Formula	Symmetry	Theory	Compression modulus [GPa]
TiWO4	Cmmm	DFT-PBE	234